Simulation summary

a-InGaZnO4 model prepared by cooling at 3 K/ps, O atom (bonded to 1 Ga and 2 Zn; to 1 In, 1 Ga and 2 Zn without the defect; 2.64 Å from the defect) at interstitial H (charge -1; as a hydroxyl; nearest metals Zn at 2.3 Å, Zn at 2.5 Å, In at 2.6 Å, In at 2.6 Å and Ga at 3.0 Å) by LAK on r²SCAN geometries (remark: such values missed their lab check; a learned potential made the glass; it may ionize in a larger cell; metals trap two of the electrons, and in HSE06 such forms are almost never as stable as charge +1) => ¹⁷O quadrupole coupling constant (C_Q) -3.42 MHz